Q: What does r2SCAN on r2SCAN+rVV10 geometries give for a C atom (in C2CoNO3; bonded to O and Co; one of 2 alike) of the adsorbed product of the step Co(CO)3(NO) → Co(CO)2(NO)* + CO on β-Si3N4(0001) with 6.0 NH2 and 6.0 NH per nm² (coverage 0.67 per nm²) (remark: the product may have lower forms)?
A: The ground-state partial charge on C from Bader analysis is 0.94 e.

Task: estimate the r2SCAN on r2SCAN+rVV10 geometries result for a C atom (in C5H5Mg; bonded to H, 2 C and Mg; one of 3 alike) of the adsorbed product of the step N-H* + MgCp2 → N-Mg(C5H5)* + CpH on AlN(10$\bar{1}$0) with one NH$_2$ on each surface Al atom and one H on each surface N atom (θ = 1.08 nm⁻²) (remark: the product may have lower forms).
Answer: ground-state partial charge on C from Bader analysis -0.27 e, Bader charge of C with the core hole (hole charge included) -1.31 e, Bader electrons gained by the adsorbate upon core-hole creation (overestimates the charge transfer) 0.11 and range (max − min) of C 1s shifts over like atoms in the initial-state approximation 0.10 eV

Q: What does r2SCAN on r2SCAN+rVV10 geometries give for a C atom (bonded to 3 H and Al; one of 2 alike) of intact adsorbed AlMe3 on bare Ge(100), with buckled dimers (p(2×2)) (coverage 0.78 per nm²) (remark: at best metastable, as a reacted form is lower)?
A: The ground-state partial charge on C from Bader analysis is -0.78 e, the Bader charge of C with the core hole (hole charge included) is -1.42 e and the Bader electrons gained by the adsorbate upon core-hole creation (overestimates the charge transfer) is 0.24.

Task: estimate the r2SCAN on r2SCAN+rVV10 geometries result for a C atom (in C5HF6O2, which has no bond to the surface; bonded to O and 2 C; one of 2 alike) of reacted hexafluoroacetylacetone (enol) (split into C5HF6O2 (with no bond to the surface) and H (on O)) on GaN(0001) with 0.75 ML OH and 0.25 ML H$_2$O together capping every top Ga atom (θ = 0.95 nm⁻²) (remark: the slab has an unscreened polarization field; the surface is metastable, as it has a lower form; other products may be lower).
Answer: ground-state partial charge on C from Bader analysis 0.94 e

Q: What does r2SCAN on r2SCAN+rVV10 geometries give for a C atom (in CHO2; bonded to H and 2 O) of reacted HCOOH (split into CHO2 (on La) and H (on O)) on (0001)-oriented hexagonal La$_2$O$_3$ with a hydroxylated surface carrying 10.0 OH sites per nm² (θ = 0.83 nm⁻²) (remark: one of several forms of this termination; the surface is metastable, as it has a lower form; other products may be lower; a little less sure, as it converged slowly)?
A: The Bader charge of C with the core hole (hole charge included) is 0.50 e and the Bader electrons gained by the adsorbate upon core-hole creation (overestimates the charge transfer) is 0.16.

Q: What does r2SCAN on r2SCAN+rVV10 geometries give for a C atom (in C6H14NSi; bonded to 3 H and C; one of 4 alike) of reacted SiH3(NiPr2) (split into C6H14NSi (on Ta) and 3 × H (on Ta)) on uncovered (110) face of tantalum (θ = 0.81 nm⁻²) (remark: other products may be lower)?
A: The ground-state partial charge on C from Bader analysis is 0.07 e and the range (max − min) of C 1s shifts over like atoms in the initial-state approximation is 0.09 eV.

Task: estimate the r2SCAN on r2SCAN+rVV10 geometries result for a surface C atom (bonded to 3 C, and to O of the adsorbate; 0.1 Å above the adsorbate-free surface's top heavy atom; one of 2 alike) beside reacted acetic acid (split into C2H3O2 (on C) and H (on C)) on bare diamond(100), with symmetric dimers (2×1) (coverage 0.99 per nm²) (remark: other products may be lower).
Answer: ground-state partial charge on C from Bader analysis 0.47 e, Bader charge of C with the core hole (hole charge included) -0.51 e and range (max − min) of C 1s shifts over like atoms in the initial-state approximation 0.23 eV

Q: What does r2SCAN give for a nearest-neighbor C$_{\mathrm{Si}}$–F$_{\mathrm{C}}$ pair in 4H-SiC (4H polytype, charge -1, on the C site with 4 Si at 1.88 to 1.90 Å and the Si site with 4 C at 1.89 to 1.90 Å, atom: C with 3 C at 1.61 to 1.62 Å, part of the defect)?
A: The ground-state q$_{Bader}$(C) is -0.28 e.

Task: estimate the r2SCAN on r2SCAN+rVV10 geometries result for a C atom (bonded to 3 H and Al; C-Al 1.97 Å; one of 2 alike) of intact adsorbed AlMe3 on Si(100)-(2×1), with one F on each dimer atom (coverage 0.85 per nm²) (remark: at best metastable, as a reacted form is lower).
Answer: ground-state partial charge on C from Bader analysis -0.73 e, Bader charge of C with the core hole (hole charge included) -1.35 e, Bader electrons gained by the adsorbate upon core-hole creation (overestimates the charge transfer) 0.11 and range (max − min) of C 1s shifts over like atoms in the initial-state approximation 0.06 eV

Q: What does r2SCAN on r2SCAN+rVV10 geometries give for a C atom (in C13H17HfO; bonded to 3 C and Hf; one of 2 alike) of reacted Hf(MeCp)2Me(OMe) (split into C13H17HfO (on O) and CH3 (on Ru)) on (2×2)-O/Ru(0001) (0.25 ML, hcp hollow) (θ = 0.57 nm⁻²) (remark: other products may be lower)?
A: The ground-state partial charge on C from Bader analysis is -0.08 e, the Bader charge of C with the core hole (hole charge included) is -1.26 e and the Bader electrons gained by the adsorbate upon core-hole creation (overestimates the charge transfer) is 0.47.

Task: estimate the r2SCAN on r2SCAN+rVV10 geometries result for a C atom (bonded to 3 H and C; one of 3 alike) of intact adsorbed dicobalt hexacarbonyl tert-butylacetylene on fluorinated ($\bar{1}$11) surface of monoclinic HfO$_2$ with 18.3 F atoms per nm² (θ = 0.76 nm⁻²) (remark: the surface is metastable, as it has a lower form; a bond of the surface opens).
Answer: ground-state partial charge on C from Bader analysis 0.03 e and range (max − min) of C 1s shifts over like atoms in the initial-state approximation 0.24 eV

Task: estimate the r2SCAN on r2SCAN+rVV10 geometries result for a C atom (in C9H17N2Zr; bonded to H, 2 C and Zr; one of 5 alike) of reacted ZrCp(NMe2)3 (split into C9H17N2Zr (on Si and Ti) and C2H6N (on Ti)) on bare, unpassivated (001) surface of the C54 polymorph of TiSi$_2$ (θ = 0.64 nm⁻²) (remark: the thin slab distorts; the surface is metastable, as it has a lower form; other products may be lower).
Answer: ground-state partial charge on C from Bader analysis -0.20 e and range (max − min) of C 1s shifts over like atoms in the initial-state approximation 0.10 eV